Crystal, Space group, System, measured, Functional, "Calculated direct gap E_g,dir [eV]"
K2S3, Cmc21, "(100) surface, 14.3 Å film", -, PBE0@PBE, 3.163
SnSSe, P63mc, "sheet, 4 layers", -, HSE06@PBE, 1.484
Al2CS, "R3m, No. 160", -, -, PW91, 1.784
wurtzite AlN, P63mc, "(11-20) surface, 9.4 Å film", "bulk AlN (wurtzite, P63mc): band gap 6.2 eV (300 K, direct)", revPBE, 3.093